Y2CrMnO6 in P21/c, (010) surface, 8.5 Å film
functional: HSEsol
remark: not the ground state
E$_{vac}$ − E$_{VBM}$: 5.89 eV

RbScS2 in R-3m, (11-20) surface, 5.7 Å film
functional: DFT-LDA
E$_{vac}$ − E$_{VBM}$: 4.40 eV

CuAlF$_6$(11$\bar{2}$0) slab in #148, 7.3 Å film
functional: r2SCAN meta-GGA
E$_{vac}$ − E$_{VBM}$: 10.33 eV

NiSnO$_3$ (nickel stannate) in #148, (0001) face, 9.2 Å film
functional: WC
E$_{vac}$ − E$_{VBM}$: 5.44 eV

K2CN2 in C2/m, (100) surface, 8.1 Å film
functional: HSE06 hybrid DFT
E$_{vac}$ − E$_{VBM}$: 3.77 eV

Pt$_3$PdSe$_8$, 2D sheet
functional: HSEsol
E$_{vac}$ − E$_{VBM}$: 6.05 eV

LiAgSO$_4$(100) slab in #82, 5.1 Å film
functional: HSE06 hybrid DFT
E$_{vac}$ − E$_{VBM}$: 7.83 eV

ordered In$_{0.5}$Ga$_{0.5}$Te(101) slab in #140, 5.2 Å film
functional: HISS
E$_{vac}$ − E$_{VBM}$: 5.01 eV